At the HSE12 level, inverse Heusler Mn2FeAl (at the lattice parameters of Mn2FeGa) shows a magnetic moment of 2.87 μB/atom.